- Ba2Sn3O8 (C2/m), Nd on Ba's site: r2SCAN with HSE06 band edges (remark: further charges may be stable) number of unpaired spins in the +1 charge state (4f electrons not counted) 0.00, number of unpaired spins in the 0 charge state (4f electrons not counted) 1
- Cs3Tb2DyS6 (C2/m), Cs on Tb's site: r2SCAN+rVV10 with HSE06 band edges (remark: further charges may be stable) number of unpaired spins in the -1 charge state (4f electrons not counted) 1, number of unpaired spins in the -2 charge state (4f electrons not counted) 0.00
- SnGeO4 (I41md), Ho on Sn's site: r2SCAN with HSE06 band edges (remark: further charges may be stable) number of unpaired spins in the 0 charge state (4f electrons not counted) 1, number of unpaired spins in the -1 charge state (4f electrons not counted) 0.00
- Nd(SO4)(OH) (neodymium hydroxysulfate) (No. 14), Ca-on-Nd substitution (CaNd): r2SCAN with HSE06 band edges (remark: further charges may be stable) number of unpaired spins in the 0 charge state (4f electrons not counted) 1, number of unpaired spins in the -1 charge state (4f electrons not counted) 0.00
- Rb2TbYO4 (No. 164), Rb on the Tb site (RbTb): r2SCAN with HSE06 band edges (remark: further charges may be stable) number of unpaired spins in the -1 charge state (4f electrons not counted) 1, number of unpaired spins in the -2 charge state (4f electrons not counted) 0.00
- SrMg2S3 (No. 164), Ho-on-Sr substitution (HoSr): r2SCAN with HSE06 band edges (remark: further charges may be stable) number of unpaired spins in the +1 charge state (4f electrons not counted) 0.00, number of unpaired spins in the 0 charge state (4f electrons not counted) 1
- Tm2Ti2O7 (Fd-3m), Tm on Ti's site: r2SCAN with HSE06 band edges (remark: further charges may be stable) number of unpaired spins in the +3 charge state (4f electrons not counted) 0.00, number of unpaired spins in the +2 charge state (4f electrons not counted) 1, number of unpaired spins in the -1 charge state (4f electrons not counted) 0.00
- La5O2NS4 (C2/m), Pm on La's site, site 4i at 0.08 0 0.59: r2SCAN with HSE06 band edges number of unpaired spins in the +1 charge state (4f electrons not counted) 1, number of unpaired spins in the 0 charge state (4f electrons not counted) 0.00